Simulation summary

- MgCN2, (11-20) thin film, about 8 Å thick, with Zn for the outermost Mg: HSE06 calculated smallest direct gap 4.530 eV
- tetragonal Ga4BP5 (I-4m2), Sb_{P} center (site 2 of 3), 1 in 25: PET-MAD-S 1.6 (machine-learned potential) substitution energy 0.9 eV
- cubic CuIn4AlO8 (F-43m), H_{i}^{0} center, 28-atom cell, from the pure elements: MACE-MPA-0 (machine-learned potential) formation energy 0.2 eV
- tetragonal Cs2PtH4 (P42/mnm), Cu_{Pt} center, 1 in 4: r2SCAN net spin moment of the cell 1 μB, largest spin moment on one atom 0.267 μB
- tetragonal RhIn6 (P4/mmm): SevenNet-0 (machine-learned potential) (remark: doubtful: it relaxed to a cell whose proportions differ from the given one's by over 8%) elastic constant C11 66.62 GPa, elastic constant C12 48.36 GPa, elastic constant C13 43.89 GPa, elastic constant C33 57.84 GPa, elastic constant C44 -5.23 GPa
- wurtzite BeO: DSH calculated widest gap near the Fermi level 11.39 eV, calculated gap between filled and empty levels 11.39 eV [expt.: band gap 10.4 eV]
- HgSnBi2, (11-20) thin film, about 9 Å thick ({110} on the underlying cubic axes), with Mg for the outermost Hg: AM05 work function 3.9 eV
- YZr2N3 (P-3m1), (10-10) surface, 14.2 Å film: HSE06 (remark: doubtful: it includes the strain energy of another functional's geometry) surface energy 2.7 J/m²
- Pt2SnBi (P-6m2), (11-20) surface, 4.2 Å film: HSE06 (remark: doubtful) work function 4.2 eV
- (010) monoclinic Si surface (P21/m), 9.6 Å film, hydrogen-capped: N12-SX calculated band gap 2.4 eV [expt.: bulk Si (adamantine, Fd-3m): band gap 1.12 eV (300 K)]
- tetragonal NbIrNiZn (I-4m2), Cu_{Ni} center, 1 in 8: HSE06 (remark: doubtful: the average over energy may be far from the value at the Fermi level itself, and can even change the other way) density of states within about 0.4 eV of the Fermi level 0.253 states/eV per atom
- Pb7Se6Te (C2/m): PET-OMAD-S (machine-learned potential) formation energy -0.5 eV per atom
- (100) tetragonal LaCuIrGe2 surface (I-4m2), 6.3 Å film: BEEF-vdW work function 3.8 eV
- hexagonal Ti2Sn (P63/mmc), Au_{Sn} center, 1 in 12: HSE06 density of states within about 0.4 eV of the Fermi level 0.534 states/eV per atom
- monoclinic Ru2IrCo2 (Cm): PBEsol density of states within about 0.4 eV of the Fermi level 1.320 states/eV per atom, spin polarisation near the Fermi level -7.09 %, largest spin moment on one atom 1.217 μB
- (11-20) trigonal Cd3HgS2Te2 surface (P3m1), 8.7 Å film: AM05 calculated band gap 1.5 eV
- tetragonal HgAl2S4 (I-4), Ge_{Al} center (site 2 of 2), 1 in 16: r²SCAN+D3(BJ)-ATM net spin moment of the cell 1 μB, largest spin moment on one atom 0.191 μB
- orthorhombic Cr2Pd3Pt3 (Fmmm): PBEsol formation energy -0.2 eV per atom
- hexagonal Ti3Sn, Ni_{Sn} center, 1 in 6: mBEEF density of states within about 0.4 eV of the Fermi level 1.140 states/eV per atom
- YSc2InN4 (C2/m), Zr substituting for Y, 1 in 4: HSE06 calculated widest gap near the Fermi level 1.676 eV, calculated gap between filled and empty levels 0.000 eV
- (110) tetragonal Ir4CuAl5 surface (P4/mmm), 6.3 Å film: r²SCAN+SOC (remark: doubtful: it includes the strain energy of another functional's geometry) surface energy 2.0 J/m²
- (100) tetragonal CaMgZn2Al surface (I-4m2), 8.4 Å film: PBEsol surface energy 1.0 J/m²
- monoclinic Ga4NP2As (Cm): r2SCAN volume 18 Å³ per atom
- HfW2RuO8 (Cmm2), (010) surface, 10.3 Å film: r2SCAN surface energy 1.1 J/m²
- TaAsO5 (P4/n), (100) surface, 10.0 Å film: OFR2 electron affinity 5.0 eV
- V2CoRu (P4/mmm): LDA density of states within about 0.4 eV of the Fermi level 1.383 states/eV per atom, spin polarisation near the Fermi level 12.03 %, largest spin moment on one atom 1.182 μB
- (100) orthorhombic Rb2GeClBr3 surface (Immm), 7.8 Å film: r2SCAN calculated smallest direct gap 1.749 eV
- tetragonal InAl3Sb4 (I-42m), V_{Al}^{0} center (site 1 of 2), 32-atom cell, from the pure elements: PET-MAD-S 1.6+D3(BJ) (machine-learned potential) formation energy 2.7 eV
- (101) tetragonal ScAlN2 surface (P4/nmm), 11.5 Å film: r2SCAN ionization potential 3.0 eV
- tetragonal Ca2RhPd3Ge4 (P-4m2): PBEsol density of states within about 0.4 eV of the Fermi level 0.444 states/eV per atom, shear modulus (Hill average) 38.34 GPa, Young's modulus (Hill average) 103.1 GPa, elastic constant C11 149.5 GPa, elastic constant C12 70.49 GPa, elastic constant C13 102.3 GPa
- rhombohedral Zr2InC (R-3m), V_{In}^{0} center, 52-atom cell: PBEsol density of states within about 0.4 eV of the Fermi level 0.393 states/eV per atom
- monoclinic MnGeCl4 (C2/m), Cu_{i}^{0} center, 36-atom cell: rVV10 net spin moment of the cell 29 μB, largest spin moment on one atom 4.403 μB